We ran DD-RSH-CAM on a Ru_{Zn} center in zinc oxide and found that its distance from the Ru atom to its nearest neighbour, O (charge +3) is 1.76 Å, its displacement of the Ru atom from the lattice site (charge +3) is 0.31 Å, its distance from the Ru atom to its nearest neighbour, O (charge +2) is 1.85 Å, its displacement of the Ru atom from the lattice site (charge +2) is 0.31 Å, its distance from the Ru atom to its nearest neighbour, O (charge +1) is 1.96 Å and its displacement of the Ru atom from the lattice site (charge +1) is 0.38 Å.